Computed values

When Ni2SiO4 (space group Fd-3m) (partner: Pd(001)) is calculated with a learned potential, on a structure that it relaxed and DFT didn't, the adhesion work with the palladium (001) surface predicted by a machine-learned interatomic potential on its own optimized geometry, without DFT optimization is 1.21 J/m^2.